Computed values

At the r2SCAN+rVV10 level, H2 adsorbed on a full inhibitor layer of trimethoxy(phenyl)silane (bound by SiPh(OMe)3 + H* → SiC8H11O2* + CH4O; 2.1 per nm²) on amorphous SiO2 with 4.1 OH per nm² (1.45 nm² cell) (remark: this method missed its lab check on layers' densities and losses; one patch of a glass that a learned potential made; the slab has a lower form) shows a molecular adsorption energy (negative if bound) of -0.03 eV.